r²SCAN+rVV10 run on 4-layer stack of WSi2N4 in AbBcBbA CaAbAaC AbBcBbA BcCaCcB stacking, sites lettered from the bottom, anions in capitals finished: lattice constant (fixed at the lone layer's) = 2.895 Å
optB86b-vdW run on 6-layer stack of BN in Ab Bc Ca Ab Ca Bc stacking, sites lettered from the bottom, anions in capitals (remark: not checked against measurements) finished: lattice constant (fixed at the lone layer's) = 2.510 Å, electrostatic potential step (vacuum above minus below) = 146.3 mV, out-of-plane 2D polarization (positive upward) = 1.295 pC/m
optB86b-vdW run on bilayer of WSSe (S-W-Se from the bottom) on WSSe (Se-W-S from the bottom) sliding from AbA BcB to AbA CaC stacking, under a vertical pressure of 1 GPa, sites lettered from the bottom, anions in capitals (remark: not checked against measurements) finished: lattice constant (fixed at the lone layer's) = 3.232 Å, change in the electrostatic potential step (vacuum above minus below) = 171.3 mV, switchable 2D polarization (half the magnitude of the change in the vertical dipole per area) = 0.758 pC/m, 2D elastic constant C11 of one layer = 138.3 N/m, 2D elastic constant C12 of one layer = 26.7 N/m